crystal, symmetry, theory, bulk modulus [GPa]
KMnFeAs₂ (potassium manganese iron arsenide), Cmme, PET-OMat-S (machine-learned potential), 26
ZrTa3C4, Pm-3m, GGA-PBEsol, 317